When vanadium at a substitutional site in Re [P6_3/mmc] is calculated with r²SCAN, the Bader charge of V is 1.09 e, the magnetic moment of V is 0 μB, the relaxation volume is -0.9 Å³ and the shortest V-Re distance is 2.73 Å. When V migration by the vacancy mechanism in Mo3Al [Pm-3n] (on Mo's site, paired with a vacancy of Mo) is calculated with r²SCAN, the Bader charge of V (in the lowest state) is 0.70 e, the magnetic moment of V (in the lowest state) is 0 μB, the relaxation volume (in the lowest state) is -6.1 Å³, the shortest V-Mo distance (in the lowest state) is 2.43 Å and the shortest V-Al distance (in the lowest state) is 2.74 Å. We ran r²SCAN on an interstitial vanadium atom in titanium silicide (TiSi2) [Fddd] and found that its Bader charge of V is 0.49 e, its magnetic moment of V is 0 μB, its relaxation volume is 18.9 Å³, its shortest V-Si distance is 2.30 Å and its shortest V-Ti distance is 2.46 Å. When V substituting for Ru in amorphous Ru70Ta30 (averaged over the different sites) is calculated with r²SCAN (remark: a learned potential made the glass), the Bader charge of V is 0.94 e, the Bader volume of V is 9.8 Å³, the magnetic moment of V is 0 μB and the distance from V to its nearest atom is 2.39 Å. We ran r²SCAN on an interstitial vanadium atom in zirconium nitride (ZrN) [Fm-3m] and found that its Bader charge of V is 0.81 e, its magnetic moment of V is 0 μB, its relaxation volume is 18.8 Å³, its shortest V-N distance is 1.96 Å and its shortest V-Zr distance is 2.07 Å. We ran r²SCAN on an V atom inserted into amorphous Si3N4 (in the +3 charge state, mean over the most stable site of each cell) (remark: a learned potential made the glass; the guest binds to a flaw of the glass in some cells) and found that its Bader charge of V is 1.71 e and its net spin moment is 2 μB. We ran r²SCAN on interstitial vanadium diffusion in titanium aluminum nitride (TiAlN2) [I4_1/amd] (alloy with ordered site occupancies) and found that its Bader charge of V (in the lowest state) is 1.16 e, its magnetic moment of V (in the lowest state) is 0.38 μB, its relaxation volume (in the lowest state) is 20.6 Å³, its shortest V-N distance (in the lowest state) is 1.95 Å, its shortest V-Al distance (in the lowest state) is 2.22 Å and its shortest V-Ti distance (in the lowest state) is 2.38 Å. When an interstitial vanadium atom in molybdenum silicide (Mo3Si) [Pm-3n] is calculated with r²SCAN, the Bader charge of V is 0.47 e, the magnetic moment of V is 0 μB, the relaxation volume is 20.1 Å³, the shortest V-Mo distance is 2.23 Å and the shortest V-Si distance is 2.29 Å. When single V atom on free-standing ML 1H-WSe2 with a pair of nearest-neighbour vacant Se columns (in its adsorbed configuration) is calculated with r2SCAN+rVV10, the Bader charge of V is 0.75 e, the Hirshfeld moment of V is 0.60 μB, the net spin moment is 1 μB, the shortest V-W distance is 2.45 Å and the shortest V-Se distance is 2.56 Å.